DFT results

| crystal | symmetry | system | theory | remark | result |
|---|---|---|---|---|---|
| α-quartz SiO2 | P3221 | C on O's site next to C on O's site, charge -1, spin 1/2, about C1 symmetry, nucleus: O with 2 Si at 1.59 to 1.63 Å, 3.66 Å from the atom with the most spin | PBEsol on HSE06 geometries | - | isotropic hyperfine interaction with the oxygen-17 nucleus -25.6 MHz; ¹⁷O dipolar hyperfine coupling T (A∥ = a_iso + 2T) -1.72 MHz; e²qQ/h for ¹⁷O -5.18 MHz; net spin within the atom's Voronoi cell 0.017 electrons |
| gaseous WF3⁺ | - | singlet, cation of: tungsten trifluoride | ωB97X-D3(BJ) | a ground state's spin is unsure | charge on the W atom from Hirshfeld population analysis (HPA) 1.15 e; Hirshfeld partial charge on each fluorine atom -0.05 e |
| EtCpH adsorbed on Al/Ir-terminated IrAl(110) | - | EtCpH: 1-ethylcyclopentadiene | r²SCAN+rVV10//rev-vdW-DF2 | the same calculation in rev-vdW-DF2 missed its lab check | adsorption energy E_ads (negative = bound) -2.45 eV; ΔE_form (ref. CH4(g) and H2(g)) 5.57 eV |
| amorphous In-Zn oxide (In:Zn = 1:3) | - | Zn atom (bonded to 5 O; to 4 O without the defect; 3.70 Å from the defect) at interstitial H (charge -1; as H on metal; nearest metals Zn at 1.6 Å, Zn at 1.9 Å, In at 2.7 Å, Zn at 2.9 Å and Zn at 2.9 Å) | r2SCAN | not checked against measurements; a learned potential made the glass; usually not the lowest form at this charge; includes a lasting rearrangement of the glass; without the cell's charged background, about 0.2 eV higher per unit of positive charge; with the core hole its sign may differ | initial-state Zn 1s binding energy relative to the average for zinc in the defect-free film 0.05 eV; initial-state Zn 1s core-level binding energy shift relative to the same atom in the defect-free structure 0.00 eV |
| reaction of the OH⁻ anion with Si(OH)F2–OSiH3 (model compound for SiO2) that cleaves the Si–O linkage in water | - | 3 additional explicit waters, etchant concentration 1 mol/L, associative mechanism, alternative to the lowest-energy path located | r²SCAN-D4/SMD//B3LYP-D4 | this method missed its lab check | Gibbs energy of activation at 25 °C taken as the largest increase from the reactants or any preceding minimum 50.7 kJ/mol |
| a-Si2N2O (NH2: 1.7 nm⁻², OH: 3.4 nm⁻², NH: 3.4 nm⁻²) | - | reaction O-H* + Si3H8 → O-SiH2(SiH3)* + SiH4, 1.18 nm² surface unit cell, gas-phase pressure of 10 Pa | transition-state theory on optB88-vdW//r²SCAN+rVV10 | r2SCAN+rVV10 missed its lab check on sticking probabilities; its edge-sharing tetrahedra may be unusually reactive; one patch of a glass that a learned potential made; the slab has a lower form; with estimated vibrations | log₁₀ of the net reaction rate per surface site (s⁻¹) at 150 °C, side reactions ignored -12.3; log₁₀ of the net reaction rate per surface site (s⁻¹) at 250 °C, side reactions ignored -10.2; log₁₀ of the net reaction rate per surface site (s⁻¹) at 350 °C, side reactions ignored -8.8; log₁₀ of the net reaction rate per surface site (s⁻¹) at 450 °C, side reactions ignored -7.8 |
| amorphous In-Ga-Zn oxide (In:Ga:Zn = 2:1:3) | - | O atom (bonded to 1 In and 3 Zn; 3.55 Å from the defect) at interstitial H (charge +1; as a hydroxyl; nearest metals Zn at 2.3 Å, Zn at 2.4 Å, Ga at 2.5 Å, In at 2.9 Å and In at 2.9 Å) | LAK on r²SCAN geometries | such values missed their lab check; a learned potential made the glass | ¹⁷O NMR quadrupolar coupling parameter C_Q 1.35 MHz |
| h-boron nitride | P6_3/mmc | P_N | r²SCAN+rVV10 with HSE06 band edges | may be too deep; the host's gap may be too narrow | acceptor ionization energy (0/-) 4.88 eV; (0/-) level's depth below the conduction band minimum 0.63 eV |
| non-crystalline Al2O3 | - | reaction Al-O + H2 → Al-H + H-O of one molecule with one Al-O bond, transition-state structure, one representative bond of initial length 1.83 Å between the attacked Al (bound to 5 O) and the departing O (bound to 3 Al, at 98° and 107° to the bond) | r²SCAN+rVV10 | a learned potential made the glass | imaginary frequency ν‡ with the rest of the glass network frozen 509 cm-1; distance between the attacked Al and the leaving O 2.84 Å; Al–H distance (attacked atom to the molecule's attacking atom) 1.79 Å; distance d(H–H) between the molecule's attacking atom and the atom being transferred 2.73 Å; O(leaving)–H(transferred) distance 0.97 Å |
| pair of neutral He and Cl atoms in vacuum | - | classical trajectories on the repulsive branch of the lowest potential curve found, Cl impinging on stationary He, laboratory impact energy | scalar-relativistic r²SCAN | not checked against measurements | −(1/N)(dE/dx)_n at E = 986 eV 202 eV Å²; −(1/N)(dE/dx)_n at E = 2957 eV 289 eV Å²; −(1/N)(dE/dx)_n at E = 9857 eV 319 eV Å²; −(1/N)(dE/dx)_n at E = 29570 eV 277 eV Å² |
| hexagonal SiC (silicon carbide) | P6_3mc | cleavage on the (01-12) plane, 4H crystal, C/C termination, one atomic plane divided between the two sides | r2SCAN | this cut was chosen for its relaxed work, and a flat one may break fewer bonds | bonds cut per unit area of the cleavage plane 17.1 per nm² |
| bare Si(100) slab with buckled Si–Si dimers in p(2×2) periodicity | - | reaction GeH4 → GeH3* + H*, lateral cell area: 1.18 nm² | HSE06-D3(BJ)//r²SCAN+rVV10 | not checked against measurements | reaction energy before product desorption, relative to the separated reactants -2.42 eV |
| wurtzite GaN doped with Ti (12.5% of cation sites), charge-compensated by cation vacancies (4.17% of cation sites) | - | σ = 0, Ga40Ti6N48 SQS (one configuration), homogeneous P reversal, wurtzite → h-BN-like → inverted wurtzite | r²SCAN+rVV10 | - | mean anion shift relative to the cation sublattice 1.256 Å; path-averaged effective charge of an anion -2.99 e |
| gas-phase dissociative ionization e⁻ + RuCpH(CO) → RuCp(CO) + H⁺ + 2 e⁻ | - | - | B2GP-PLYP-D3(BJ)//ωB97X-D3(BJ) | not checked against measurements | reaction threshold energy from thermochemistry at 0 K 16.60 eV |
| hydrogen interstitial defect in a-In-Ga-O, In/Ga = 1/5 | - | EF at CBM, ½H2 as reference state, 180-atom structure no. 6 | HSE06 (relaxed in HSE06) | a learned potential made the glass; not checked against measurements | formation energy E^f[X^q] of the lowest-energy site, q = +1 -0.73 eV; formation energy of the charge -1 defect at its most stable site, with only hydrides counted in the -1 state 0.59 eV |
| amorphous Ga2O3 (a-Ga2O3) | - | O atom (bonded to 3 Ga; 3.12 Å from the defect) at interstitial H (charge +1; as a hydroxyl; nearest metals Ga at 2.4 Å, Ga at 2.5 Å, Ga at 2.8 Å, Ga at 3.3 Å and Ga at 3.3 Å) | r2SCAN | not checked against measurements; a learned potential made the glass; includes a lasting rearrangement of the glass; without the cell's charged background, about 0.2 eV higher per unit of positive charge; with the core hole its sign may differ | initial-state O 1s binding energy relative to the average for oxygen in the defect-free film 0.51 eV; initial-state O 1s core-level binding energy shift relative to the same atom in the defect-free structure 0.02 eV |